First-principles data

Within DFT-PBEsol, HfIn2Al (space group I-4m2) is found to have a density of states within about 0.2 eV of the Fermi level of 0.329 states/eV per atom, a mean Fermi velocity of 6.732 10⁵ m/s, a shear modulus (Hill average) of 59.62 GPa, a Young's modulus (Hill average) of 148.4 GPa, an elastic constant C11 of 156.1 GPa and an elastic constant C12 of 88.01 GPa.
WPd4 (space group I4/m) was studied in r2SCAN+rVV10, where its density of states within about 0.2 eV of the Fermi level equals 0.701 states/eV per atom.
Within DFT (LDA), TiTaIr2 (space group Pm, no. 6) (on the lattice of ZrTaIr2) is found to have a density of states within about 0.2 eV of the Fermi level of 0.748 states/eV per atom and a mean Fermi velocity of 3.198 10⁵ m/s.
MgLaCuZn (space group F-43m) (on the lattice of MgScCuZn) was studied in SCAN, where its density of states within about 0.2 eV of the Fermi level equals 0.328 states/eV per atom and its mean Fermi velocity equals 5.275 10⁵ m/s.
Within WC, Ag2InSnSb2 (space group R3m, no. 160) (-2.25% uniaxial strain along [0001]) is found to have a density of states within about 0.2 eV of the Fermi level of 0.389 states/eV per atom.
AlB3P2As2 (space group P3m1, no. 156) (+2% biaxial strain in the (0001) plane) was studied in revTPSS, where its density of states within about 0.2 eV of the Fermi level equals 0.093 states/eV per atom.
Within DFT-r2SCAN, Pt3Zn (space group I4/mmm) (on the lattice of Ir3Zn) is found to have a density of states within about 0.2 eV of the Fermi level of 1.008 states/eV per atom, a mean Fermi velocity of 3.018 10⁵ m/s, a Drude plasma energy (mean over directions) of 4.973 eV, a Drude plasma energy (in the basal plane) of 5.086 eV, a resistivity times mean free path, ρλ (mean over directions) of 8.784 10⁻¹⁶ Ω m² and a resistivity times mean free path, ρλ (in the basal plane) of 7.630 10⁻¹⁶ Ω m².
VMoN2 (space group Amm2) was studied in DFT (LDA), where its density of states within about 0.2 eV of the Fermi level equals 0.481 states/eV per atom.